SrBi$_2$O$_4$ (strontium bismuth oxide) [C2/m], two-dimensional (2D) nanosheet, 2L | PBE+D3(BJ) | ionization energy 4.60 eV
C1 Ge7 [P$\bar{4}$3m], neutral C vacancy defect, 32-atom simulation cell | PBE | DOS near E$_F$ (about ±0.4 eV) 0.300 states/eV per atom
Al1 As1 In4 P4(11$\bar{2}$0) surface [R3m], film thickness 8.3 Å | PBEsol | electron affinity χ 4.02 eV
hexagonal La2O3 [P-3m1], Cl substituting for O (4-fold site), 1 in 18 | PBE+D3(BJ) (remark: doubtful: it includes the strain energy of another functional's geometry) | substitution energy E$_{sub}$ 4.64 eV
Ni2 P1 S6 Sb1 [P31m], neutral Ni vacancy defect, 30-atom simulation cell | rev-vdW-DF2 (remark: doubtful) | net spin magnetization integrated over the cell 0.476 μB | highest spin magnetic moment among all atomic sites 0.078 μB
WHfS$_4$ (tungsten hafnium sulfide) [Imma] | RPBE | DOS near E$_F$ (about ±0.4 eV) 0.439 states/eV per atom
As1 Ga1 In2 P2 [Imm2] | PBEsol | volume per atom 24.4 Å³/atom
As2 Ga6 P1 Sb3 [Cm] | MACE-MPA-0+D3(BJ) (machine-learned potential) | enthalpy of formation -0.19 eV per atom
Al2 As3 Ga1 In1 P1 [Amm2] | MACE-MPA-0 (machine-learned potential) | bulk modulus 69 GPa
MnZnF4 [Cmmm], neutral F vacancy (next to 2 Mn and 1 Zn), 24-atom cell | PBE | net spin magnetization integrated over the cell 19 μB | highest spin magnetic moment among all atomic sites 4.563 μB
half-Heusler TiPtGe [F-43m], In substituting for Ge, 1 in 8 | r2SCAN (remark: doubtful: the moment doesn't fit the electron count, so bands are partly filled on this k-mesh) | net spin magnetization integrated over the cell 0.647 μB | highest spin magnetic moment among all atomic sites 0.173 μB
Mo3ReS8 [Pmm2], V substituting for Mo (site 1 of 3), 1 in 6 | PBEsol | DOS near E$_F$ (about ±0.4 eV) 0.239 states/eV per atom
ScGaIn$_2$O$_6$ (scandium gallium indium oxide) [R3] | PBE | electron band mass 0.28 m_e
Hf1 Se1 Te1 [P3m1], two-dimensional (2D) nanosheet, 2L | LDA | DOS near E$_F$ (about ±0.2 eV) 0.235 states/eV per atom
Mo3 S1 Se3 Te2 [Cm], two-dimensional (2D) nanosheet, 1 ML | HSE06@PBE (remark: doubtful) | ionization energy 5.32 eV
HfWCo$_2$Si$_2$ (hafnium tungsten cobalt silicide) [Pmc2$_1$], (010) facet, film thickness 21.2 Å | AM05 (remark: doubtful: it includes the strain energy of another functional's geometry) | γ$_{surf}$ 3.26 J/m^2
Pt4GeSi [C2/m], (100) surface, 10.0 Å film | PBE (remark: doubtful: it includes the strain energy of another functional's geometry) | γ$_{surf}$ 1.29 J/m^2
H8 La5 O8 Y3 [P$\bar{4}$m2] | LDA (remark: doubtful) | electron band mass 1.74 m_e
TiPt$_3$Si$_4$ (titanium platinum silicide) [Pm], substitutional Ga impurity at the Si site (site 2 of 4), substitution level 1/16 | WC (remark: doubtful: it includes the strain energy of another functional's geometry) | substitution energy E$_{sub}$ 0.15 eV
CdZnO2 [Cm], (010) surface, 8.5 Å film | HSE06 | ionization energy 6.73 eV
Ba$_3$SrSn$_4$O$_{12}$ (barium strontium tin oxide) [Pmm2] | SevenNet-l3i5 (machine-learned potential) | highest Γ-point phonon frequency of the simulation cell 692.6 cm^-1 | mixing energy relative to SrSnO$_3$ and BaSnO$_3$ in the Imma structure 9.033 meV/atom
Al5 As3 P2(100) surface [I$\bar{4}$m2], film thickness 5.9 Å | LDA (remark: doubtful: it includes the strain energy of another functional's geometry) | γ$_{surf}$ 1.02 J/m^2
RuCo5 [C2/m], (100) surface, 12.2 Å film | r2SCAN | WF 5.11 eV
Sn3Ge4Si2C [Cm] | PBE | volume per atom 23.6 Å³/atom